{"formula": "Ca4ZnAg", "sg": "I422", "xc": "PBEsol", "remark": "doubtful: the cell and its end members may not have kept one structure", "mixing enthalpy with respect to I4/mcm Ca2Ag and I4/mcm Ca2Zn [meV per atom]": 1.454}